Formula & Case & Functional & Remark & Result \\
\hline
P on Si's site with added H near the interface of HfO2/SiO2 on Si(001) & 3.1 Å into the Si from interface 1, the upper (001) face of Si against SiO2 & HSE06 & one site in one model; the passivant doesn't stay bonded at the defect; not checked against measurements & hydrogen binding energy referenced to the free atom for a Fermi level at the silicon valence band edge (positive when bound) 1.09 eV; binding energy relative to an isolated H atom with the Fermi level at Si midgap (positive = bound) 1.36 eV; BE relative to gas-phase atomic H (EC − EF = 0 in Si, positive = favorable binding) 1.92 eV \\
oxygen vacancy with H added, close to the interface between Al2O3 and 4H-SiC(0001) & 0.8 Å into the amorphous Al2O3 from interface 1, the Si face, (0001), of 4H-SiC against Al2O3 & HSE06 & one site in one model; a lower structure may be missing; the passivant doesn't stay bonded at the defect; not checked against measurements & E_bind of H (isolated-atom reference, positive = stable against loss of the atom), same charge +2 with and without the atom 2.34 eV; binding energy relative to an isolated H atom (positive if bound) with the Fermi level at the 4H-SiC valence band maximum 3.23 eV \\
an O dangling bond (backed by one Si) with added H near the interface of SiO2 on 3C-SiC(001) & 3.6 Å into the amorphous SiO2 from interface 1 & HISS & one site in one model; a lower structure may be missing; the same calculation in HSE06 missed its lab check & E_bind of H (isolated-atom reference, positive = stable against loss of the atom), same charge 0 with and without the atom 5.56 eV; binding energy (positive if bound) relative to a free H atom (Fermi level at the VBM of 3C-SiC) 5.56 eV; binding energy (positive if bound) relative to a free H atom (Fermi level at mid-gap of 3C-SiC) 5.56 eV \\
B on Si's site with added H near the interface of HfO2 on Si(001) & 0.0 Å into the amorphous HfO2 from interface 1, the upper (001) face of Si against HfO2 & HISS & one site in one model; includes a wider rearrangement of the stack; the passivant doesn't stay bonded at the defect; not checked against measurements & hydrogen binding energy referenced to the free atom for a Fermi level at the silicon valence band edge (positive when bound) 3.70 eV; binding energy relative to an isolated H atom with the Fermi level at Si midgap (positive = bound) 3.00 eV \\
C on O's site with added H near the interface of amorphous Al2O3 on β-Ga2O3(-201) & 0.8 Å into the β-Ga2O3 from interface 1 & r2SCAN & one site in one model; includes a wider rearrangement of the stack; the passivant doesn't stay bonded at the defect; not checked against measurements & E_bind of H (isolated-atom reference, positive = stable against loss of the atom), same charge +4 with and without the atom 1.68 eV; E_bind of H (isolated-atom reference, positive = stable against loss of the atom), same charge +3 with and without the atom 3.50 eV; E_bind of H (isolated-atom reference, positive = stable against loss of the atom), same charge +2 with and without the atom 2.77 eV \\
F on N's site with added H near the interface of Si3N4 on the polar faces of GaN & 1.2 Å into the GaN from interface 1, the Ga face, (0001), of GaN against Si3N4 & HSE06 & one site in one model; its depth differs with its charge; not checked against measurements & E_bind of H (isolated-atom reference, positive = stable against loss of the atom), same charge +2 with and without the atom 1.63 eV; binding energy with respect to free atomic hydrogen (positive if favorable) for a Fermi level at the GaN valence band edge 3.98 eV; H binding energy relative to the gas-phase atom (positive when bound, EF midway between the VBM and CBM of GaN) 2.37 eV \\
near-interface N_O plus H in an a-SiO2/a-InGaZnO4 stack & 6.3 Å into the amorphous InGaZnO4 from interface 2 & r2SCAN & one site in one model; includes a wider rearrangement of the stack; an unsure charge correction; the passivant doesn't stay bonded at the defect; not checked against measurements & E_bind of H (isolated-atom reference, positive = stable against loss of the atom), same charge +3 with and without the atom 3.37 eV \\
V_O–H complex near the a-La2O3/a-SiO2 interface & 6.0 Å into the amorphous SiO2 from interface 1 & r2SCAN & one site in one model; the passivant doesn't stay bonded at the defect; includes a wider rearrangement of the stack; its depth differs with its charge; not checked against measurements & detachment energy of hydrogen as a free atom when the Fermi level lies at the valence band edge of amorphous La2O3 5.54 eV \\
an O vacancy with added H near the interface of amorphous Al2O3 on amorphous SiO2 & 0.5 Å into the amorphous SiO2 from interface 1 & r2SCAN & one site in one model; includes a wider rearrangement of the stack; the passivant doesn't stay bonded at the defect; an unsure charge correction; its depth differs with its charge; not checked against measurements & detachment energy of hydrogen as a free atom when the Fermi level lies at the valence band edge of amorphous Al2O3 4.23 eV \\
H-decorated B_Si near the interface of SiO2 on Si(001), interface model 2 & 0.6 Å into the amorphous SiO2 from interface 1 & r2SCAN & one site in one model; not checked against measurements & E_bind of H (isolated-atom reference, positive = stable against loss of the atom), same charge +1 with and without the atom 1.33 eV; E_bind of H (isolated-atom reference, positive = stable against loss of the atom), same charge 0 with and without the atom 3.10 eV; hydrogen binding energy referenced to the free atom for a Fermi level at the silicon valence band edge (positive when bound) 3.09 eV; binding energy relative to an isolated H atom with the Fermi level at Si midgap (positive = bound) 3.10 eV; BE relative to gas-phase atomic H (EC − EF = 0 in Si, positive = favorable binding) 3.04 eV \\
•In≡P2O dangling bond with an added H, near the Al2O3/InP(001) interface with In termination & 0.3 Å into the InP from interface 2, the lower cation-terminated (001) face of InP against Al2O3 & r2SCAN & one site in one model; the defect moves or rebonds away from this site; a lower structure may be missing; not checked against measurements & H binding energy relative to the gas-phase atom (positive when bound, EF midway between the VBM and CBM of InP) 1.94 eV; H binding energy Eb (free-atom reference, positive if bound, EF at the InP CBM) 2.44 eV \\
V_N–H pair near the Al2O3/GaN(0001) heterointerface & 1.5 Å into the GaN from interface 1, the Ga face, (0001), of GaN against Al2O3 & HISS & one site in one model; the defect moves or rebonds away from this site; includes a wider rearrangement of the stack; not checked against measurements & E_bind of H (isolated-atom reference, positive = stable against loss of the atom), same charge +1 with and without the atom 0.23 eV \\
V_O–H pair near the Al2SiO5/GaN(0001) heterointerface & 0.8 Å into the amorphous Al2SiO5 from interface 1, the Ga face, (0001), of GaN against Al2SiO5 & r2SCAN & one site in one model; a lower structure may be missing; the passivant doesn't stay bonded at the defect; not checked against measurements & E_bind of H (isolated-atom reference, positive = stable against loss of the atom), same charge +2 with and without the atom 0.75 eV; binding energy with respect to free atomic hydrogen (positive if favorable) for a Fermi level at the GaN valence band edge 4.20 eV; H binding energy relative to the gas-phase atom (positive when bound, EF midway between the VBM and CBM of GaN) 3.02 eV \\
B on Si's site with added H near the interface of pseudomorphic Si0.75Ge0.25 on Si(001) & 3.4 Å into the Si0.75Ge0.25 from interface 1 & HISS & one site in one model; the passivant doesn't stay bonded at the defect; its rebonding leaves an atom further out short of a bond; not checked against measurements & E_bind of H (isolated-atom reference, positive = stable against loss of the atom), same charge -1 with and without the atom 0.30 eV \\
Si on Ga's site with added H near the interface of SiO2 on the polar faces of GaN & 3.3 Å into the GaN from interface 1, the Ga face, (0001), of GaN against SiO2 & r2SCAN & one site in one model; not checked against measurements & E_bind of H (isolated-atom reference, positive = stable against loss of the atom), same charge 0 with and without the atom 1.28 eV; binding energy with respect to free atomic hydrogen (positive if favorable) for a Fermi level at the GaN valence band edge 2.71 eV; H binding energy relative to the gas-phase atom (positive when bound, EF midway between the VBM and CBM of GaN) 1.53 eV; H binding energy Eb (free-atom reference, positive if bound, EF at the GaN CBM) 1.28 eV \\
H-decorated V_O near the interface between amorphous SiO2 and the (-201) face of β-Ga2O3 & 1.0 Å into the β-Ga2O3 from interface 1 & r2SCAN & one site in one model; not checked against measurements & E_bind of H (isolated-atom reference, positive = stable against loss of the atom), same charge 0 with and without the atom 1.78 eV \\